DFT results

formula  system  theory  remark  common logarithm of the fraction of sites occupied by the intact molecule at equilibrium at 250 °C, disregarding reactions
methylated amorphous SiO2 (a model of SiOCH), with 2.8 Si-CH3 and 1.4 OH per nm²  SiCl4 adsorbed, 1.45 nm² cell, gas at 10 Pa  transition-state theory on optB88-vdW//r2SCAN+rVV10  not checked against measurements; one patch of a glass that a learned potential made; the slab may have a lower form  -6.5